Simulation summary

Calculations on a Bi-on-Ge substitution in AlGeO5Y in Pbam (1 out of 4) with DFT-r2SCAN (remark: doubtful) yield a total magnetic moment per cell of 0.500 Bohr magnetons and a maximum local spin moment of 0.105 Bohr magnetons.
With DFT-r2SCAN, we obtain for the NiSn(10-10) surface in P63/mmc (13.6-Å-thick slab) a vacuum work function of 4.28 eV.
With r²SCAN+SOC, we obtain for a neutral missing Rh atom (site 1 of 2) in Al2RhRu2Ta in P4mm (48-atom cell, chemical potentials of the pure elements) (remark: doubtful: it includes the strain energy of another functional's geometry) a formation energy of 2.85 eV.
With DFT (LDA), we obtain for the (11-20) surface of GaAl3P3As in P3m1 (3.9 Å film) a calculated bandgap energy of 2.04 eV.
Calculations on CaCu2Ni3 in P6/mmm with DFT-r2SCAN yield a DOS within ~0.4 eV of E_F of 0.905 states/eV per atom.
With LAK, we obtain for ordered ZnSnSi0.5Ge0.5O5 in C2 an electron band mass of 0.32 mₑ.
Calculations on the Au6CuSn12(10-11) surface in R-3 (7.7-Å-thick slab) with DFT-r2SCAN yield a DOS within ~0.2 eV of E_F of 0.382 states/eV per atom.
With DFT (LDA), we obtain for Ba substituting for Rb in Rb2PdSe2 in Immm (1 in 16) a calculated max. energy gap near E_F of 0.667 eV and a calculated energy of the lowest unoccupied state relative to the highest occupied state of 0.000 eV.
Calculations on a Mn-on-W substitution in O3W in Pm-3m (1 out of 8) with DFT (LDA) (remark: doubtful) yield a substitution energy E_sub of 6.04 eV.
Calculations on the (11-20) surface of AgCu2 in P3112 (8.4 Å film) with HSEsol (remark: doubtful: it includes the strain energy of another functional's geometry) yield a surface energy of 1.38 J/m².
With DFT-HSE06, we obtain for the omega-phase Ti(10-11) surface (6.8-Å-thick slab) a vacuum work function of 4.10 eV. Measurements on Ti (hcp, P63/mmc) find a work function of 4.33 eV.
Calculations on thortveitite-type In2O7Si2 with RS-DDH yield a calculated max. energy gap near E_F of 6.022 eV and a calculated energy of the lowest unoccupied state relative to the highest occupied state of 6.022 eV.